First-principles data

crystal	space group	functional	ΔEf [eV atom⁻¹]
Au1 Ba1 Sn1	Imm2	PBEsol	-0.76